[r²SCAN] Ni-site Al at the (101) twin boundary in NiSi (MnP structure type), solute on the roomiest Ni site, 1.01 nm² of boundary per solute atom (remark: not checked against measurements; the solute relaxes over 1 Å off that site): E_seg vs. substitutional solute in bulk NiSi (E_seg < 0: segregation favored) = -1.74 eV
[r2SCAN+rVV10] S substituting for Si at the coincidence interface of Pnma NiSi(010) with two sheets of graphene, one solute atom per 1.13 nm², matched at 4:21 surface cells, rotated by 12.6°, graphene strained by 2.4% and 1% (remark: not checked against measurements; an idealized interface, with no sites tried inside the graphene): solute binding energy at the most stable site relative to a substitutional site in bulk NiSi, negative if bound = -2.02 eV